DFT results

- Ir [No. 225], (111) cleavage through a layer of substitutional Te on Ir sites, 3.91 Te per nm² or 1 per 4 primitive cells of the plane, neutral cell, cut between atomic planes 2.22 Å apart: DFT (r2SCAN) (remark: this method missed its lab check) change in relaxed cleavage energy per tellurium atom (energy of segregation from the crystal to the cleaved surface, negative means embrittlement) -3.33 eV, relative change in relaxed W$_{sep}$ vs. the pure crystal -41.4 %